AuGeP2 (I-42d), (110) surface, 9.8 Å film by TASK => work function 5.13 eV
rhombohedral F3 Li2 Mo1 Na1 O3 (R3) by CHGNet 0.3.0 (machine-learned potential) => shear modulus (Hill average) 18.44 GPa, Young's modulus (Hill average) 47.81 GPa, elastic constant C11 68.81 GPa, elastic constant C12 30.03 GPa, elastic constant C13 21.29 GPa, elastic constant C33 69.59 GPa
trigonal Sc1 Se2 Y1 (10-10) surface (P-3m1), 9.9 Å film by HSE06 hybrid DFT => calculated band gap 0.00 eV
tetragonal Fe1 Ni6 Zn1 (P4/mmm), neutral nickel-site vacancy (next to 2 Fe, 8 Ni and 2 Zn), 32-atom cell by DFT (PBEsol) => density of states within about 0.4 eV of the Fermi level 0.973 states/eV per atom, spin polarisation near the Fermi level -36.79 %, net spin moment of the cell 21.53 μB, largest spin moment on one atom 2.801 μB
orthorhombic Co6 Cu1 Ni3 (1 1 0) surface (Amm2), 7.6 Å film by HSEsol (remark: doubtful: the run may have ended in a false, metastable or unconverged electronic or spin state) => density of states within about 0.2 eV of the Fermi level 0.179 states/eV per atom, spin polarisation near the Fermi level -13.51 %, largest spin moment on one atom 2.288 μB
trigonal Au1 Bi2 Zr6 (P31m), neutral antisite gold on the zirconium sublattice (11-fold site), 27-atom cell by SG4 => density of states within about 0.4 eV of the Fermi level 0.828 states/eV per atom
monoclinic I3 Re1 (P21/m), sulfur substituting for iodine (site 3 of 6), 1 in 18 by rVV10 => substitution energy 0.56 eV
monoclinic Ge5 Se2 Sn2 Te5 (Cm), iodine substituting for selenium (next to 6 Ge), 1 in 6 by HSE06 hybrid DFT (remark: doubtful: it includes the strain energy of another functional's geometry) => substitution energy 1.03 eV